First-principles data

At the PBE+D3(BJ) level, a vanadium-for-tungsten substitution in tungstenite (WS₂) in P6₃/mmc (doped at 1 in 8, biaxially strained by +2.4% in the (0001) plane) shows an a-axis lattice constant of 3.229 angstrom, a lattice constant c of 11.90 angstrom, a ⟨d⟩ from the doped site to its 6 NNs of 2.375 angstrom and a relative change in volume per atom of -1.105 %.
At the DFT-PBE level, Ga₃As₂Bi in I4̄m2 shows an a-axis lattice constant of 4.232 angstrom, a lattice constant c of 17.94 angstrom, a mass density of 5.872 g/cm³, an avg. NN distance rNN of 2.563 angstrom and a smallest interatomic separation of 2.532 angstrom.
At the PBE+D3(BJ) level, MoReS₂Se₂ in Cm shows an a-axis lattice constant of 12.48 angstrom, a unit-cell parameter b of 3.167 angstrom, a lattice constant c of 5.549 angstrom, a mass density of 7.724 g/cm³, an avg. NN distance rNN of 2.426 angstrom and a β angle of the conventional unit cell of 98.67 °.
At the PBE+D3(BJ) level, a lead-for-bismuth substitution in BiTaS₄ in P6̄m2 (1/4 substitution) shows an a-axis lattice constant of 3.470 angstrom and a ⟨d⟩ from the doped site to its 6 NNs of 2.690 angstrom.
According to DFT-PBE, In substituting for Sn (site 1 of 4) in Sn4Ge2SeTe5 in P3m1 (1 in 12) has an a-axis lattice constant of 4.362 angstrom, a lattice constant c of 22.12 angstrom, a ⟨d⟩ from the doped site to its 6 NNs of 3.202 angstrom and a relative change in volume per atom of -0.823 %.
At the DFT-r2SCAN level, a selenium-for-nitrogen substitution (site 1 of 3) in Ti₆CN₅ in P1̄ (1/10 substitution) shows an a-axis lattice constant of 3.067 angstrom, a unit-cell parameter b of 5.310 angstrom, a lattice constant c of 8.119 angstrom, a ⟨d⟩ from the doped site to its 6 NNs of 2.392 angstrom and a relative change in volume per atom of 6.452 %.
At the DFT-PBE level, a barium-for-yttrium substitution (site 2 of 3) in Y₆ScInN₈ in C2/m (1/12 substitution) shows an a-axis lattice constant of 22.53 angstrom, a unit-cell parameter b of 3.455 angstrom, a lattice constant c of 6.005 angstrom, a ⟨d⟩ from the doped site to its 6 NNs of 2.623 angstrom and a relative change in volume per atom of 2.933 %.
According to DFT-PBE, MgGeN2 in P3m1 has an a-axis lattice constant of 3.244 angstrom, a lattice constant c of 5.411 angstrom, a mass density of 4.207 g/cm³, an avg. NN distance rNN of 1.893 angstrom and a smallest interatomic separation of 1.775 angstrom. In the lab, MgGeN2 (Pna21) shows a density of 4.41 g/cm³ (X-ray density, X-ray powder diffraction).